{"compound": "AgBSe2", "space_group": "I-42d", "method": "HSEsol", "computed lowest direct bandgap [eV]": 2.46, "calculated density [g cm⁻³]": 6.21, "energy above the convex hull of competing phases [meV per atom]": 20}
{"compound": "AgInF4", "space_group": "I41/amd", "method": "HSE06", "computed lowest direct bandgap [eV]": 2.26}